reaction Mo(CH2CHCH2)Cp(CO)2* → Mo(CH2CHCH2)(CO)2* + (Cp)* on Mo(110) precovered with 1.1 (Cp) per nm², slab cell with a surface area of 1.75 nm²; rev-vdW-DF2 (remark: this method missed its lab check on clean surfaces' barriers; it may split as it lands; the saddle has no imaginary mode on a rigid slab; a lower path may have been missed; DFT didn't follow the whole path); transition-state energy relative to the adsorbed reactant: 1.95 eV
dissociation of adsorbed PH<sub>2</sub> into PH* and H* on Si-terminated Mo<sub>5</sub>Si<sub>3</sub>(110); r2SCAN+rVV10//rev-vdW-DF2 (remark: the same calculation in rev-vdW-DF2 missed its lab check; the barrier may be too low, as DFT didn't follow the whole path); transition-state energy relative to the adsorbed reactant: 1.09 eV